{"formula": "Au6InGa", "sg": "P4/mmm", "xc": "r2SCAN meta-GGA", "interband ε2 (3 eV)": 9.0, "interband ε2 (5 eV)": 5.5}